Simulation summary

potassium hexafluoroarsenate (C2/m, no. 12) was studied in HSE06, where its computed band gap equals 8.30 eV. Within HSE06, SSc2 (P4/nmm, no. 129) is found to have a computed band gap of 0.00 eV. Within PBEsol, the (100) face of Ag2Al (P4/nmm, no. 129) (8.6 Å slab) is found to have a computed band gap of 0.00 eV. Hf2Nb2Zn (I4/mmm, no. 139) was studied in MS-B86bl, where its computed band gap equals 0.00 eV. Within HSEsol, a sheet of HfZrTi2Se8 is found to have a computed band gap of 0.54 eV. Within LDA, the (100) surface of Zn2GaNO2 (Cmc21) (9.6 Å film) is found to have a computed band gap of 1.44 eV. Within HISS, CoCuO3 (R-3, no. 148) is found to have a computed band gap of 0.00 eV. The (110) face of OSc2 (I41/amd, no. 141) (10.8 Å slab) was studied in HSE12s, where its computed band gap equals 0.00 eV. The (100) surface of LaHf2Ir2 (I4/mmm) (6.7 Å film) was studied in r2SCAN+SOC, where its computed band gap equals 0.00 eV. The (11-20) surface of CsInVCl6 (P312) (9.8 Å film) was studied in HISS (remark: not the ground state; doubtful: the result may owe much to the strain of another method's geometry), where its computed band gap equals 0.78 eV. The (101) face of alpha-sodium alanate (4.5 Å slab) was studied in evGW0@PBEsol (remark: doubtful), where its computed band gap equals 8.99 eV. The (0001) face of scandium(III) telluride (R-3c, no. 167) (13.2 Å slab) was studied in HISS+SOC, where its computed band gap equals 1.10 eV.